r2SCAN+U+rVV10 predicts that NiS$_2$O$_6$F$_2$ (space group P$\bar{3}$, trigonal) has a main component V$_{zz}$ of the EFG tensor at F of 24.7 ×10²¹ V/m² and a F-site field-gradient asymmetry parameter of 0.00.